Crystal & Case & Functional & Remark & QCC C_Q for In-115 [MHz] \\
\hline
a-InGaZnO$_4$ & In atom (bonded to 6 O; 3.86 Å from the defect) at an O vacancy holding two H (charge 0; as two H on metals; the missing O was bonded to 2 Ga and 1 Zn; nearest metals Ga at 1.9 Å, Zn at 2.1 Å, Ga at 2.5 Å, Ga at 3.1 Å and Zn at 3.4 Å) & HSE06 on r2SCAN geometries & such values missed their lab check, which had only other elements; a learned potential made the glass; the sign means little, as η is near 1 & 215 \\